Task: estimate the hybrid DFT (HSE06) result for C on O's site next to interstitial H in monoclinic HfO2 (space group P21/c) (in its lowest form at each charge) (remark: not checked against measurements).
Answer: relaxation volume (charge +3, Fermi level at the valence band top) 6.0 Å³, relaxation volume (charge +3, Fermi level at the conduction band bottom) 6.2 Å³, slope of the formation energy with tensile biaxial strain in the (001) plane (charge +3, Fermi level at the valence band top) -35 meV/% and slope of the formation energy with tensile strain under uniaxial stress along [100] (charge +3, Fermi level at the valence band top) 64 meV/%